DFT results

When Na2Sb5O3S2C2N2F9 [P-1, triclinic] is calculated with r2SCAN+rVV10 shifted to the HSE06 gap, the refractive index at 589 nm at 27° to the c axis is 1.84, the refractive index at 589 nm for light polarized at 47° to a is 2.03 and the RI at 589 nm (vibration direction 37° from b) is 2.11. When Hf4N3 [R3m, rhombohedral] is calculated with r2SCAN, the distance between the nearest hafnium and nitrogen atoms is 2.21 Å. We ran r2SCAN on Pt2NiCa [R-3m, rhombohedral] and found that its local magnetic moment on Pt is 0.03 Bohr magnetons. We ran r2SCAN on GaPt5Sc [P4/mmm, tetragonal] and found that its Sc 3d orbital occupancy per atom is 1.8, its band center ε_3d − EF of occupied Sc states is -2.85 eV, its Pt 5d orbital occupancy per atom is 9.0, its band center ε_5d − EF of occupied Pt states is -3.02 eV, its Ga 4s orbital occupancy per atom is 1.2 and its band center ε_4s − EF of occupied Ga states is -7.26 eV. We ran r2SCAN on Co3Se8 [R-3, rhombohedral] and found that its local magnetic moment on Co is 0.52 Bohr magnetons. When Pd6Mn2B [P4/mmm, tetragonal] is calculated with r2SCAN, the elastic tensor component C11 is 267 GPa, the elastic tensor component C12 is 86.5 GPa, the elastic tensor component C13 is 128 GPa, the elastic tensor component C33 is 214 GPa, the elastic tensor component C44 is 70.1 GPa and the elastic tensor component C66 is 39.6 GPa. When BaZnGeSe4 [Ama2] is calculated with r2SCAN+rVV10, the average electron effective mass is 0.43 m₀. We ran r2SCAN+U on TiNpAcO6 [P312, trigonal] and found that its Np 5f orbital occupancy per atom is 3.6, its DOS-weighted average of E − E_VBM over occupied Np 5f states is -1.75 eV, its Ti 3d orbital occupancy per atom is 1.9, its DOS-weighted average of E − E_VBM over occupied Ti 3d states is -4.17 eV, its O 2p orbital occupancy per atom is 4.7 and its DOS-weighted average of E − E_VBM over occupied O 2p states is -3.34 eV. We ran r2SCAN on Zn2IrSi [P6_3/mmc, hexagonal] and found that its distance between the nearest iridium and silicon atoms is 2.34 Å and its first-neighbor distance r(Zn–Zn) is 2.63 Å. When HoPbCsCl6 [P312, trigonal] is calculated with r2SCAN+rVV10, the average electron effective mass is 2.80 m₀. When Ag2Pt3 [R-3m, rhombohedral] is calculated with r2SCAN, the Pt 5d orbital occupancy per atom is 9.0, the band center ε_5d − EF of occupied Pt states is -2.88 eV, the Ag 4d orbital occupancy per atom is 9.8 and the band center ε_4d − EF of occupied Ag states is -4.42 eV. We ran r2SCAN shifted to the HSE06 gap on NaBaP3O9·3H2O [P-1, triclinic] and found that its n∞ is 1.53, its high-frequency dielectric constant is 2.33, its n at 589 nm is 1.54, its double refraction at long wavelengths is 0.032, its birefringence value (Δn) at λ = 589 nm is 0.032 and its reciprocal dispersive power is 81.